| compound | case | theory | total Bader charge of the atoms originally in the adsorbate [e] | Φ(with adsorbate) − Φ(without adsorbate) [eV] |
|---|---|---|---|---|
| ClF3 adsorbed on W(110)-(2×1)-O with 0.5 ML O in threefold hollows | coverage 0.88 per nm², reacted: split into Cl (on W) and 3 × F (on W), 3 Cl-F bonds opened | r2SCAN+rVV10 | -2.62 | 0.37 |